Simulation summary

rev-vdW-DF2 predicts that a 6-layer stack of H-MoTe2 in AbA BcB AbA BcB AbA BcB stacking (sites lettered from the bottom, anions in capitals) (remark: not checked against measurements; sensitive to the choice of valence shells) has an interlayer binding energy per interface of 22.84 meV Å⁻².